Q: What does RPBE//rev-vdW-DF2 give for Al(acac) adsorbed on Al-terminated θ-CuAl2(001) precovered with 10.9 O per nm² (1.46 nm² cell, acac: acetylacetonate) (remark: the same calculation in rev-vdW-DF2 missed its lab check on clean surfaces; the surface itself rearranges; the layer rearranges into a lower form than its reference; may include a further rebuilding of the surface)?
A: The formation energy w.r.t. Al(s) + CH4(g) + H2O(g) + H2(g) is 3.97 eV and the ΔE_ads relative to the clean surface (positive = weaker adsorption) is -1.32 eV.

Task: estimate the r2SCAN+rVV10 result for Er-doped polar orthorhombic ZrO2 (Pca2₁) with Er on 6.25% of cation sites and charge-compensating vacancies on 1.56% of O sites (stress-free, one quasi-random Zr30Er2O63 cell, uniform polarization reversal with the polar and spacer layers swapping roles).
Answer: mean anion displacement relative to the cations 0.527 Å and anion effective charge Z_eff averaged over its displacement -1.97 e

Q: What does binary-encounter-Bethe (BEB) theory on Hartree-Fock orbitals with an ωB97M-V threshold give for gaseous Ru(CO)4(SMe2) (name: tetracarbonyl(dimethyl sulfide)ruthenium) (remark: not checked against measurements; Hartree-Fock's electronic state may differ from DFT's)?
A: The total electron ionization cross section at 50 eV is 21.4 Å², the total electron ionization cross section at 70 eV is 23.5 Å², the total electron ionization cross section at 100 eV is 23.6 Å², the total electron ionization cross section at 200 eV is 19.7 Å², the total electron ionization cross section at 500 eV is 12.0 Å² and the total electron ionization cross section at 1000 eV is 7.41 Å².

Q: What does transition-state theory on rev-vdW-DF2//r2SCAN+rVV10 give for tetrakis(dimethylamido)hafnium adsorbed on hydroxylated monoclinic ZrO2(-111), with 4.5 bridging OH per nm² (1.33 nm² cell, gas at 10 Pa) (remark: not checked against measurements; includes a rearrangement of the surface)?
A: The common logarithm of the fraction of sites occupied by the intact molecule at equilibrium at 250 °C, disregarding reactions is -0.3.

Task: estimate the ωB97X-D3(BJ) result for gaseous WSCl⁻ (triplet, anion of: chlorosulfidotungsten) (remark: a ground state's spin is unsure).
Answer: stockholder (Hirshfeld) charge on W -0.18 e, stockholder (Hirshfeld) charge on S -0.48 e, stockholder (Hirshfeld) charge on Cl -0.33 e, net Hirshfeld spin population at the W site 2.09, net Hirshfeld spin population at the S site -0.10 and net Hirshfeld spin population at the Cl site 0.01

Q: What does r²SCAN give for antipolar orthorhombic (Pbca) Hf0.5Zr0.5O2 where Sc occupies 6.25% of the cation sites and the O sublattice has 1.56% compensating and 3.12% uncompensated vacancies (stress-free, one quasi-random Hf15Zr15Sc2O61 cell) (remark: not checked against measurements)?
A: The energy difference from the polar Pca2_1 phase, E − E(Pca2_1) is -9.6 meV per formula unit.

Task: estimate the RPBE + transition-state theory with r2SCAN vibrations result for atomic Al adsorbed on the Al-terminated (110) surface of Al3Nb (Strukturbericht D0_22) (ideal cut, lowest-energy termination) (remark: the same calculation in r2SCAN missed its lab check on pure metals' adatoms).
Answer: log10 of the single-defect diffusivity transverse to [-110] in cm² s⁻¹ at 300 °C -9.8, log10 of the surface-layer thickness–diffusivity product for mass transport (δD, cm^3 s^-1), 100 °C, across [-110], at exact stoichiometry -29.1, log10 of the surface-layer thickness–diffusivity product for mass transport (δD, cm^3 s^-1), 300 °C, across [-110], at exact stoichiometry -22.0 and log10 of the surface-layer thickness–diffusivity product for mass transport (δD, cm^3 s^-1), 400 °C, across [-110], at exact stoichiometry -20.0

Q: What does r2SCAN+rVV10 give for one Ar atom in Nb2O5 glass (at one cell's bottleneck, in a ring of 6 Nb and 6 O atoms, centred 2.04 Å from the nearest atom of the undisturbed glass, closest contact Ar to O 2.71 Å) (remark: not checked against measurements; a learned potential made the glass; bonds of the glass change)?
A: The energy barrier for permeation from the gas phase to the highest saddle point on the most favourable path through the glass is 0.87 eV, the diffusion activation energy E_D (maximum along the most favourable pathway through the glass, measured from the most stable site) is 1.16 eV and the change in the permeation barrier due to zero-point motion is 0.03 eV.